DFT results

[PET-OMAD-S (machine-learned potential)] β-silicon nitride in P6_3/m, initial space group P63/m: energy relative to the P31c structure = 2.95 meV/atom
[DFT (r2SCAN)] phenacite-type germanium nitride: energy relative to the P31c structure = 0.05 meV/atom
[WC] beta-tin nitride (remark: doubtful: it includes the strain energy of another functional's geometry): energy relative to the P31c structure = -4.73 meV/atom